DFT results

When an interstitial O2 molecule in amorphous In-Ga-Zn oxide (In:Ga:Zn = 1:4:1) is calculated with hybrid DFT (HSE06) (remark: a learned potential made the glass; not checked against measurements; it may sooner change its charge at most sites; a lower hop is often missed; one hop doesn't show how mobile it is), the spread (1σ) over sites adjacent to voids in the lowest barrier for an elementary O<sub>2</sub> diffusion step at charge 0 is 0.82 eV.